Simulation summary

formula	space group	case	theory	initial shear modulus [GPa]
IrO₂ (iridium oxide)	#136	rutile-type, (001)[010] shear, all other stress components relaxed	r2SCAN meta-GGA	117